cubic HfN (Fm-3m), iron incorporated on the nitrogen sublattice (FeN)
functional: r2SCAN
Bader charge on Fe: -2.05 e
Fe magnetic moment: 0 Bohr magnetons
defect relaxation volume: 11.1 Å3
d_min(Fe-Hf): 2.31 Å

trigonal V2N (P-31m), iron incorporated on the nitrogen sublattice (Fe_N), most favorable crystallographically distinct site
functional: r2SCAN
Bader charge on Fe: -1.27 e
Fe magnetic moment: 0 Bohr magnetons
defect relaxation volume: 8.7 Å3
d_min(Fe-V): 2.04 Å

trigonal W2C (P-31m), iron incorporated on the tungsten sublattice (FeW)
functional: r2SCAN
Bader charge on Fe: 0.69 e
Fe magnetic moment: 2.76 Bohr magnetons
defect relaxation volume: -2.2 Å3
d_min(Fe-C): 2.05 Å

hexagonal TaN (P-62m), vacancy-assisted iron migration, on the Ta sublattice, in a pair with one Ta vacancy
functional: r2SCAN
Q_B(Fe, TS) from Bader charge analysis: 0.77 e
Fe magnetic moment at the saddle point: 2.98 Bohr magnetons
V_rel (saddle point): 3.1 Å3
shortest Fe-N interatomic distance at the saddle point: 1.93 Å